Relaxed structures from a DFT study of an In vacancy near the interface of Al2O3 on In-terminated InP(001)

They can include metastable forms and reference structures, such as a clean host or a free molecule. Learned potentials proposed many of the starting structures, and made any amorphous part.

A periodic cell (Al58H2In55O98P48, charge +3), relaxed in r2SCAN:
261
Lattice="11.8136 0 0 0 11.8136 0 0.3338 0.4991 31.6408" pbc="T T T"
In 0.504 0.151 0.047
In 8.972 3.045 0.131
O 7.842 10.857 0.122
In 2.733 3.289 0.195
In 11.515 6.27 0.161
In 6.024 0.061 0.424
In 8.888 9.223 0.843
In 2.914 9.085 0.987
P 4.503 4.734 1.563
P 7.4 1.78 1.704
P 10.278 4.637 1.707
P 7.298 7.472 1.773
P 10.623 10.78 1.831
P 1.551 1.707 1.851
P 1.343 7.406 1.864
P 4.522 10.638 2.055
In 8.954 0.306 3.189
In 11.813 3.196 3.184
In 5.896 3.27 3.152
In 3.061 6.067 3.216
In 8.851 6.1 3.249
In 11.837 9.126 3.298
In 2.959 0.314 3.425
In 5.966 8.989 3.358
P 10.361 1.77 4.742
P 1.543 4.617 4.686
P 7.379 4.639 4.749
P 10.352 7.605 4.723
P 7.498 10.564 4.671
P 4.551 1.775 4.772
P 4.412 7.579 4.785
P 1.5 10.557 4.837
In 0.071 6.129 6.149
In 6.042 0.206 6.21
In 2.994 3.177 6.225
In 8.894 3.192 6.249
In 5.943 6.127 6.234
In 8.914 9.118 6.236
In 11.77 0.266 6.261
In 2.994 9.094 6.28
P 1.515 1.706 7.687
P 7.51 1.657 7.723
P 4.475 4.641 7.69
P 10.419 4.677 7.653
P 1.488 7.606 7.685
P 7.422 7.625 7.67
P 4.522 10.568 7.675
P 10.28 10.627 7.756
In 3.01 0.22 9.133
In 8.941 6.159 9.111
In 6.001 3.143 9.158
In 11.81 3.148 9.183
In 2.99 6.124 9.154
In 6.022 9.146 9.205
In 11.793 9.114 9.157
P 10.255 1.59 10.422
P 7.628 10.678 10.41
P 4.492 1.689 10.615
P 1.511 4.656 10.62
P 7.482 4.668 10.581
P 4.502 7.589 10.585
P 1.508 10.562 10.597
P 10.392 7.592 10.653
In 6.087 0.193 11.975
In 11.778 0.259 11.999
In 9.007 3.155 11.991
In 2.968 9.03 12.024
In 8.861 9.135 12.019
In 2.989 3.166 12.072
In 6.02 6.142 12.059
In 11.877 6.117 12.143
P 4.498 10.516 13.385
P 1.465 1.73 13.52
P 7.48 1.758 13.475
P 4.547 4.627 13.489
P 10.305 10.605 13.511
P 10.398 4.626 13.598
P 1.526 7.627 13.611
P 7.45 7.631 13.566
In 3.017 11.987 14.837
In 5.999 3.166 15.022
In 3.114 6.116 14.953
In 11.694 9.067 15.009
In 5.948 9.161 14.982
In 8.927 0.341 15.053
In 11.72 3.037 15.15
In 8.938 6.111 15.092
P 4.76 1.323 16.318
P 1.822 4.39 16.337
P 1.375 10.695 16.331
P 7.245 10.8 16.43
P 4.563 7.584 16.498
P 7.474 4.578 16.586
P 10.425 7.561 16.592
P 10.453 1.51 16.698
In 2.855 9.074 17.544
In 8.833 9.178 17.583
In 3.165 2.612 17.67
In 6.396 6.436 17.934
In 8.928 2.923 18.143
O 1.385 7.738 18.346
In 1.58 5.681 18.391
In 6.102 0.304 18.504
O 7.295 8.142 18.602
In 1.001 11.72 18.664
O 1.554 1.918 18.844
O 4.412 3.34 19.14
O 7.773 1.411 19.16
O 2.675 10.386 19.183
H 9.519 4.065 19.291
O 8.545 10.297 19.38
O 4.323 0.74 19.721
O 3.299 5.978 19.667
O 5.599 10.272 19.807
O 0.72 4.579 19.936
O 6.005 5.881 19.939
Al 0.787 8.317 19.868
O 11.131 9.246 19.933
Al 7.095 9.312 19.936
Al 4.593 4.82 19.998
Al 1.101 2.861 20.273
Al 3.96 10.903 20.313
O 11.59 11.674 20.302
Al 10.014 10.715 20.367
Al 4.368 2.247 20.777
O 11.76 7.063 20.838
Al 7.925 1.442 20.976
O 11.368 2.47 20.999
O 2.22 8.354 20.966
O 6.218 2.205 21.135
O 2.58 2.92 21.246
Al 3.049 6.844 21.192
O 9.495 0.495 21.339
Al 0.394 5.499 21.414
O 7.095 8.264 21.401
Al 6.169 6.728 21.537
O 4.709 4.042 21.582
Al 10.775 8.422 21.63
O 8.486 3.083 21.715
O 9.439 9.672 21.71
Al 11.324 0.827 21.892
O 3.137 10.658 21.941
Al 10.212 3.271 22.129
O 2.076 5.651 22.113
O 4.508 6.919 22.114
O 7.255 11.959 22.137
Al 6.682 3.683 22.152
O 4.239 1.139 22.338
O 10.838 4.922 22.371
Al 2.087 9.286 22.532
O 1.21 0.921 22.578
Al 3.017 4.078 22.605
O 6.872 5.457 22.555
O 0.266 9.151 22.638
O 9.72 7.43 22.669
Al 5.907 1.062 22.84
Al 8.326 8.632 22.753
Al 8.887 11.518 23.036
Al 2.81 12.109 23.027
O 10.77 11.511 23.29
O 10.932 2.299 23.428
O 6.425 2.684 23.59
Al 10.155 6.042 23.652
O 2.791 8.096 23.701
O 1.545 3.752 23.758
O 4.091 4.75 23.88
O 8.437 10.022 23.939
Al 1.012 2.054 23.985
Al 3.74 6.563 24.012
Al 11.741 10.278 24.007
O 7.508 7.734 24.072
O 8.74 1.149 24.155
O 1.768 10.367 24.191
Al 7.133 6.039 24.271
O 8.85 5.212 24.45
O 6.079 0.441 24.602
O 2.75 1.248 24.555
O 11.644 6.38 24.571
Al 7.245 1.758 24.832
Al 1.103 5.123 24.878
O 5.248 6.857 24.863
Al 10.224 1.64 25.091
Al 2.353 8.975 25.194
O 12.014 1.447 25.423
Al 4.979 4.524 25.392
O 6.71 4.766 25.428
O 2.542 5.98 25.378
Al 8.104 8.972 25.355
O 10.947 9.583 25.41
O 6.307 9.584 25.635
O 9.388 7.61 25.769
Al 8.449 4.143 25.902
Al 11.308 7.788 25.871
O 10.146 3.331 25.963
Al 3.64 1.391 26.083
O 4.562 2.951 26.146
Al 5.364 8.171 26.067
Al 6.026 11.258 26.077
O 7.749 2.519 26.281
O 1.2 8.334 26.342
O 3.679 8.759 26.311
O 9.676 0.482 26.492
O 0.989 4.294 26.456
O 4.513 11.814 26.772
O 8.553 9.737 26.949
Al 10.222 10.537 26.897
Al 0.701 0.991 27.011
O 4.451 5.319 27.005
Al 11.351 3.606 27.241
Al 2.576 5.093 27.151
O 11.06 6.55 27.191
Al 9.292 6.654 27.248
O 6.547 7.457 27.247
O 12.015 11.186 27.236
O 2.342 1.448 27.327
O 8.619 5.053 27.445
O 6.884 12.102 27.423
Al 8.379 1.294 27.601
Al 2.562 8.109 27.712
Al 4.774 3.649 27.903
O 11.498 2.016 28.061
O 1.901 6.447 28.097
Al 5.529 6.326 28.251
Al 7.656 8.855 28.3
O 3.029 3.804 28.389
O 10.792 9.426 28.431
Al 12.062 6.151 28.545
O 4.143 7.578 28.489
Al 5.342 12.185 28.545
O 4.846 2.086 28.646
O 6.136 4.624 28.632
O 8.829 7.47 28.689
O 6.11 9.688 28.695
O 8.585 2.681 28.785
O 11.638 4.451 28.822
O 1.977 9.539 28.832
Al 0.384 10.379 28.768
Al 7.865 4.254 28.904
Al 3.031 1.928 28.95
O 9.17 12.112 29.04
Al 10.602 1.242 29.416
O 3.649 11.96 29.361
Al 5.144 8.55 29.575
Al 10.02 8.39 29.694
O 11.48 7.125 29.811
O 8.487 9.536 29.831
O 6.063 7.07 29.937
O 11.766 11.736 29.888
Al 2.991 10.502 29.964
Al 7.993 11.203 29.996
O 6.406 12.049 30.027
O 1.732 2.183 30.187
Al 0.533 3.51 30.169
O 8.101 4.834 30.617
O 10.895 2.489 30.741
O 4.131 9.363 30.715
H 4.314 3.01 30.894
O 1.25 4.747 31.213
O 2.076 10.829 31.43
O 10.368 8.402 31.463
In 6.774 6.197 31.635

A periodic cell (Al58H2In55O98P48, charge +3), relaxed in r2SCAN:
261
Lattice="11.8136 0 0 0 11.8136 0 0.3338 0.4991 31.6408" pbc="T T T"
In 6.401 5.574 0.013
O 7.506 10.616 0.047
In 2.693 3.171 0.224
In 11.623 6.172 0.19
In 5.926 0.1 0.336
In 8.999 3.048 0.261
In 8.804 9.116 0.607
In 2.876 9.097 0.907
P 4.458 4.638 1.561
P 7.367 1.716 1.692
P 7.268 7.391 1.722
P 10.504 10.694 1.713
P 1.461 1.621 1.849
P 10.31 4.623 1.77
P 1.38 7.395 1.857
P 4.475 10.635 2.004
In 8.914 0.22 3.157
In 11.792 3.133 3.226
In 5.869 3.198 3.156
In 3.065 6.035 3.212
In 8.82 6.078 3.241
In 11.764 9.097 3.217
In 5.935 8.959 3.267
In 2.899 0.249 3.411
P 7.451 10.505 4.643
P 10.312 1.692 4.729
P 1.532 4.586 4.68
P 7.351 4.595 4.732
P 10.325 7.579 4.7
P 4.494 1.717 4.756
P 4.413 7.558 4.757
P 1.428 10.498 4.806
In 11.857 6.098 6.131
In 5.998 0.155 6.181
In 2.97 3.142 6.223
In 8.864 3.143 6.232
In 5.923 6.096 6.217
In 2.954 9.051 6.24
In 8.88 9.082 6.217
In 11.736 0.218 6.26
P 10.392 4.635 7.632
P 7.457 1.617 7.692
P 1.485 1.667 7.676
P 4.454 4.614 7.679
P 1.461 7.572 7.671
P 7.402 7.587 7.661
P 4.478 10.523 7.651
P 10.244 10.582 7.753
In 2.989 0.187 9.123
In 5.981 3.115 9.149
In 2.969 6.099 9.145
In 8.924 6.123 9.101
In 11.789 3.119 9.176
In 5.994 9.117 9.183
In 11.773 9.081 9.152
P 10.242 1.562 10.428
P 7.6 10.648 10.399
P 4.47 1.662 10.607
P 1.49 4.632 10.612
P 7.467 4.635 10.576
P 4.482 7.566 10.578
P 10.373 7.559 10.65
P 1.487 10.535 10.593
In 11.77 0.242 12.003
In 9.004 3.134 11.994
In 6.011 6.123 12.049
In 2.955 9.011 12.022
In 8.848 9.117 12.012
In 6.076 11.996 11.972
In 2.974 3.148 12.066
In 11.864 6.093 12.146
P 4.488 10.501 13.383
P 1.455 1.716 13.524
P 7.473 1.742 13.48
P 4.535 4.612 13.481
P 10.288 10.59 13.51
P 10.389 4.609 13.613
P 1.513 7.61 13.612
P 7.435 7.617 13.563
In 3.011 11.974 14.837
In 5.995 3.164 15.018
In 3.111 6.104 14.952
In 11.683 9.058 15.007
In 5.938 9.151 14.984
In 8.928 0.336 15.063
In 8.925 6.103 15.095
In 11.715 3.019 15.166
P 4.759 1.316 16.313
P 1.831 4.376 16.347
P 1.362 10.688 16.329
P 7.239 10.792 16.436
P 4.549 7.58 16.509
P 7.458 4.578 16.597
P 10.404 7.564 16.596
P 10.461 1.484 16.724
In 2.84 9.079 17.549
In 8.825 9.182 17.61
In 3.18 2.601 17.687
In 6.391 6.447 17.945
In 8.931 2.926 18.134
In 1.618 5.688 18.391
O 1.365 7.74 18.353
In 6.105 0.309 18.503
O 7.283 8.151 18.629
In 0.974 11.739 18.653
O 1.574 1.92 18.874
O 7.771 1.417 19.161
O 4.412 3.361 19.156
O 2.669 10.414 19.168
H 9.526 4.069 19.282
O 8.535 10.3 19.412
O 4.323 0.765 19.711
O 3.325 6.012 19.685
O 5.589 10.286 19.819
O 0.75 4.592 19.938
Al 0.752 8.312 19.871
Al 4.606 4.839 20.012
O 6.015 5.903 19.964
O 11.085 9.236 19.956
Al 7.082 9.324 19.961
Al 1.122 2.875 20.293
Al 3.948 10.929 20.3
O 11.59 11.662 20.317
Al 10.001 10.724 20.393
Al 4.367 2.262 20.784
O 11.742 7.072 20.864
Al 7.932 1.445 20.974
O 11.371 2.484 20.984
O 2.203 8.372 20.952
O 6.219 2.2 21.142
Al 3.071 6.885 21.208
O 9.497 0.509 21.342
O 2.599 2.964 21.274
Al 0.427 5.513 21.41
O 7.103 8.284 21.434
O 4.744 4.064 21.597
Al 6.18 6.747 21.561
Al 10.752 8.431 21.65
O 8.487 3.095 21.704
O 9.428 9.708 21.777
Al 11.316 0.848 21.89
O 3.119 10.686 21.92
Al 10.215 3.287 22.111
Al 6.683 3.689 22.146
O 2.097 5.686 22.114
O 4.528 6.992 22.15
O 7.26 11.955 22.134
O 4.239 1.142 22.331
O 10.867 4.929 22.353
Al 2.062 9.324 22.494
O 1.201 0.959 22.564
Al 3.05 4.133 22.634
O 6.914 5.465 22.552
O 0.248 9.172 22.636
O 9.706 7.437 22.704
Al 5.912 1.077 22.819
Al 8.308 8.645 22.808
Al 2.793 12.134 23.023
Al 8.869 11.501 23.055
O 10.749 11.546 23.311
O 10.932 2.32 23.416
O 6.441 2.696 23.589
Al 10.224 6.038 23.636
O 2.753 8.148 23.688
O 1.566 3.794 23.782
O 4.128 4.871 23.87
Al 1.016 2.092 23.976
Al 3.747 6.667 24.044
O 8.384 10.016 24.01
Al 11.72 10.306 23.994
O 7.467 7.715 24.11
O 1.744 10.457 24.135
O 8.732 1.155 24.163
Al 7.323 5.989 24.233
O 8.941 5.161 24.43
O 2.747 1.33 24.524
O 6.075 0.441 24.568
O 11.687 6.396 24.567
Al 7.237 1.764 24.834
Al 1.137 5.144 24.918
Al 10.238 1.631 25.071
O 5.118 6.901 25.108
Al 2.315 9.085 25.143
O 12.022 1.461 25.412
Al 4.997 4.793 25.428
O 6.767 4.841 25.445
O 2.581 5.988 25.436
Al 8.04 8.937 25.436
O 10.949 9.583 25.393
O 9.4 7.569 25.794
O 6.268 9.572 25.804
Al 8.49 4.114 25.913
Al 11.323 7.802 25.864
O 10.166 3.314 25.953
Al 5.946 11.281 26.033
Al 3.612 1.553 26.053
O 4.521 3.139 26.127
O 7.737 2.51 26.306
O 1.206 8.363 26.287
O 3.615 9.018 26.255
Al 5.257 8.211 26.355
O 9.682 0.454 26.477
O 1 4.353 26.506
O 4.477 11.956 26.726
Al 10.263 10.521 26.894
Al 0.681 1.043 27.023
O 8.623 9.688 27.005
O 4.527 5.424 27.14
Al 2.628 5.169 27.177
O 11.149 6.564 27.193
O 12.03 11.22 27.215
O 2.314 1.572 27.303
Al 11.346 3.64 27.257
Al 9.38 6.607 27.274
O 6.77 7.484 27.347
O 6.829 12.084 27.377
O 8.735 4.991 27.466
Al 8.366 1.191 27.569
Al 2.569 8.26 27.629
Al 4.802 3.735 27.895
O 11.466 2.05 28.072
O 2.036 6.57 28.117
O 4.415 7.879 28.163
Al 5.733 6.305 28.263
O 3.05 3.896 28.422
Al 7.902 8.743 28.382
O 10.896 9.372 28.4
Al 5.296 0.518 28.48
Al 0.372 6.183 28.534
O 4.82 2.187 28.623
O 6.287 4.576 28.589
O 8.803 2.591 28.765
O 11.662 4.502 28.837
O 9.012 7.365 28.781
O 1.99 9.619 28.776
Al 0.378 10.452 28.769
Al 3.004 2.023 28.93
Al 7.997 4.157 28.919
O 9.024 12.001 29.021
O 6.515 9.682 29.056
O 3.627 12.031 29.296
Al 10.368 1.337 29.369
Al 5.261 8.584 29.581
Al 10.24 8.32 29.742
O 11.708 7.163 29.831
O 11.638 11.801 29.84
O 8.784 9.471 29.943
Al 3.002 10.563 29.901
Al 7.764 10.992 29.887
O 6.331 12.154 29.94
O 5.918 6.972 29.974
O 1.713 2.213 30.177
Al 0.486 3.506 30.175
O 8.122 4.739 30.635
O 4.131 9.385 30.61
O 10.845 2.506 30.756
H 4.302 2.833 30.984
O 1.241 4.712 31.242
O 2.041 10.85 31.342
O 10.47 8.235 31.544
In 0.725 0.635 31.628

A periodic cell (Al58H2In55O98P48, charge +1), relaxed in r2SCAN:
261
Lattice="11.8136 0 0 0 11.8136 0 0.3338 0.4991 31.6408" pbc="T T T"
In 6.442 5.771 0.022
In 0.494 0.177 0.078
In 8.96 3.079 0.141
O 7.851 10.881 0.121
In 2.73 3.326 0.226
In 11.479 6.324 0.178
In 6.023 0.079 0.426
In 8.892 9.266 0.907
In 2.931 9.129 1.022
P 4.482 4.814 1.544
P 7.385 1.811 1.706
P 10.231 4.701 1.726
P 7.252 7.592 1.841
P 1.513 1.748 1.858
P 1.321 7.467 1.864
P 10.605 10.822 1.885
P 4.516 10.705 2.084
In 5.829 3.295 3.109
In 8.895 0.319 3.221
In 11.788 3.253 3.179
In 3.045 6.14 3.22
In 8.823 6.208 3.271
In 11.827 9.161 3.34
In 2.925 0.366 3.454
In 5.975 9.161 3.494
P 1.485 4.699 4.677
P 7.293 4.72 4.711
P 4.504 1.847 4.756
P 10.34 1.766 4.771
P 4.4 7.658 4.796
P 10.309 7.699 4.802
P 1.473 10.604 4.881
P 7.429 10.811 4.897
In 9.01 3.463 6.009
In 2.958 3.272 6.178
In 0.066 6.208 6.181
In 11.791 0.302 6.318
In 5.884 6.192 6.259
In 3.02 9.174 6.306
In 8.861 9.229 6.292
In 6.051 0.677 6.492
P 1.582 1.705 7.696
P 4.468 4.649 7.687
P 10.414 4.675 7.702
P 1.53 7.64 7.717
P 7.45 7.627 7.692
P 4.581 10.667 7.683
P 10.31 10.671 7.953
In 6.038 2.852 8.722
In 11.839 3.081 9.138
In 6.035 9.166 9.136
In 3.035 0.189 9.196
P 8.987 0.191 9.216
In 3.015 6.117 9.165
In 8.888 6.106 9.171
In 11.866 9.047 9.247
P 7.403 4.444 10.407
P 4.577 1.699 10.544
P 7.729 10.65 10.538
P 10.35 1.411 10.558
P 1.507 4.603 10.607
P 4.585 7.584 10.592
P 10.42 7.508 10.661
P 1.573 10.505 10.657
In 6.091 0.271 12.018
In 8.909 3.102 11.978
In 3.06 3.151 12.026
In 6.041 5.996 12.006
In 3.052 8.985 12.069
In 8.999 9.018 12.122
In 11.903 6.051 12.167
In 11.911 11.914 12.183
P 4.586 10.506 13.387
P 1.554 1.724 13.528
P 4.525 4.601 13.53
P 7.518 7.485 13.538
P 7.509 1.719 13.564
P 10.404 4.516 13.552
P 1.562 7.578 13.608
P 10.393 10.477 13.653
In 3.114 12.004 14.843
In 6.048 9.089 14.915
In 3.053 6.059 15.026
In 8.947 0.238 15.077
In 5.972 3.137 15.057
In 11.875 3.115 15.142
In 8.986 6.001 15.109
In 11.829 8.96 15.147
P 1.485 10.705 16.33
P 4.662 1.429 16.429
P 4.647 7.54 16.413
P 7.304 10.695 16.438
P 7.463 4.533 16.612
P 1.589 4.646 16.552
P 10.445 1.586 16.65
P 10.512 7.373 16.712
In 3.015 9.076 17.45
In 8.851 9.065 17.54
In 3.053 2.879 17.644
In 6.355 6.389 17.953
In 0.376 0.365 18.182
In 8.864 2.932 18.156
O 1.491 7.933 18.328
In 0.525 6.118 18.447
In 6.041 0.306 18.458
O 7.309 8.077 18.59
O 1.503 1.998 18.776
O 7.765 1.369 19.132
O 4.42 3.294 19.141
H 9.621 4.021 19.264
O 2.656 10.128 19.287
O 8.605 10.222 19.333
O 4.293 0.659 19.743
O 3.32 5.965 19.654
Al 1.285 8.971 19.724
O 5.612 10.226 19.778
O 0.669 4.566 19.899
Al 7.124 9.272 19.902
Al 4.55 4.803 19.984
O 6.027 5.806 19.951
O 11.388 9.321 19.957
O 11.521 11.767 20.098
Al 1.089 2.886 20.234
Al 10.071 10.645 20.314
Al 3.946 10.825 20.313
O 11.709 6.93 20.611
Al 4.346 2.209 20.74
Al 7.922 1.402 20.951
O 11.372 2.449 21
O 6.213 2.161 21.11
Al 3.036 6.784 21.135
O 2.229 8.31 21.082
O 2.56 2.908 21.222
O 9.488 0.433 21.323
Al 0.398 5.474 21.386
O 7.116 8.219 21.37
Al 6.153 6.701 21.525
Al 10.927 8.318 21.481
O 4.709 4 21.575
O 9.531 9.525 21.587
O 8.491 3.045 21.683
Al 11.335 0.782 21.798
O 3.143 10.629 21.974
Al 10.216 3.241 22.129
Al 6.649 3.661 22.112
O 2.062 5.625 22.125
O 4.49 6.892 22.125
O 7.259 11.942 22.137
O 4.232 1.148 22.338
O 10.875 4.874 22.39
O 1.199 0.889 22.55
O 6.872 5.427 22.54
Al 3.019 4.053 22.59
O 9.819 7.37 22.622
Al 2.116 9.239 22.611
Al 8.428 8.557 22.671
O 0.296 9.049 22.661
Al 5.906 1.053 22.816
Al 8.903 11.516 23.013
Al 2.81 12.109 23.001
O 10.796 11.456 23.206
O 10.922 2.291 23.45
O 6.445 2.666 23.563
Al 10.194 6.006 23.64
O 1.559 3.71 23.766
O 2.834 8.089 23.781
O 8.497 9.974 23.849
O 4.097 4.735 23.867
Al 0.982 2.024 23.959
Al 3.763 6.549 23.966
O 7.553 7.7 24.015
Al 11.724 10.213 23.97
O 8.759 1.111 24.162
Al 7.174 6.007 24.237
O 1.744 10.326 24.223
O 8.873 5.186 24.442
O 2.739 1.218 24.545
O 6.086 0.431 24.591
O 11.66 6.349 24.599
Al 7.257 1.743 24.806
Al 1.125 5.089 24.873
O 5.254 6.833 24.863
Al 10.223 1.645 25.108
Al 2.354 8.966 25.248
Al 8.121 8.959 25.286
O 12.008 1.426 25.421
Al 4.973 4.572 25.396
O 6.718 4.765 25.421
O 2.56 5.943 25.388
O 10.947 9.569 25.413
O 6.31 9.572 25.582
O 9.388 7.597 25.758
Al 8.446 4.139 25.907
Al 11.311 7.765 25.872
O 10.144 3.327 25.991
Al 5.361 8.165 26.044
Al 3.64 1.403 26.064
O 4.551 2.978 26.142
Al 6.031 11.248 26.066
O 7.754 2.507 26.257
O 1.195 8.32 26.385
O 3.683 8.746 26.368
O 9.677 0.481 26.507
O 0.988 4.282 26.464
O 4.517 11.823 26.753
O 8.538 9.736 26.897
Al 10.218 10.53 26.885
Al 0.706 0.983 27.006
O 4.451 5.338 27.026
Al 2.57 5.094 27.152
O 11.045 6.55 27.209
Al 9.279 6.662 27.245
O 2.344 1.455 27.316
Al 11.358 3.603 27.254
O 6.509 7.474 27.259
O 12.019 11.181 27.25
O 8.597 5.065 27.447
O 6.887 12.096 27.42
Al 8.37 1.307 27.605
Al 2.553 8.096 27.758
Al 4.771 3.657 27.905
O 11.502 2.008 28.065
O 1.883 6.434 28.118
Al 5.504 6.347 28.281
Al 7.612 8.88 28.258
O 3.028 3.807 28.394
O 10.763 9.446 28.436
Al 5.336 12.172 28.534
O 4.846 2.085 28.637
Al 12.042 6.155 28.568
O 4.107 7.562 28.57
O 6.044 9.716 28.633
O 6.111 4.648 28.667
O 8.798 7.494 28.669
O 8.52 2.704 28.781
O 11.628 4.451 28.835
Al 0.368 10.378 28.784
Al 3.026 1.934 28.945
Al 7.841 4.286 28.92
O 1.959 9.535 28.875
O 9.171 12.15 29.057
O 3.636 11.962 29.347
Al 10.624 1.238 29.432
Al 5.132 8.585 29.582
Al 9.965 8.42 29.689
O 11.44 7.138 29.823
O 8.43 9.565 29.78
O 6.091 7.131 29.946
O 11.764 11.729 29.917
Al 2.978 10.522 29.988
Al 7.996 11.233 30.002
O 6.395 12.047 30.028
O 1.719 2.185 30.177
Al 0.535 3.52 30.184
O 8.095 4.88 30.63
O 10.884 2.504 30.746
O 4.14 9.404 30.739
H 4.29 2.987 30.943
O 1.24 4.763 31.224
O 10.314 8.447 31.452
O 2.088 10.872 31.461
